- Ca5Ir3O12 (space group P-62m), dilute Si solute: r2SCAN (remark: it replaces Ir; with a chemical potential of -1.1 eV for the replaced atom) heat of solution with respect to the pure elemental solute -6.45 eV
- Ba-In compound Ba2In (space group Pnma), isolated Cu impurity: r2SCAN (remark: it replaces In; with a chemical potential of -1.0 eV for the replaced atom) heat of solution with respect to the pure elemental solute 0.41 eV
- Cr2AlC MAX phase (space group P63/mmc), dilute Cu solute: r2SCAN (remark: it replaces Al; with a chemical potential of -0.51 eV for the replaced atom) heat of solution with respect to the pure elemental solute 0.53 eV
- Cr3PdN (chromium palladium nitride) (space group P-4m2), isolated Ca impurity: r2SCAN (remark: it replaces Cr; with a chemical potential of 0.0 eV for the replaced atom) heat of solution with respect to the pure elemental solute 0.31 eV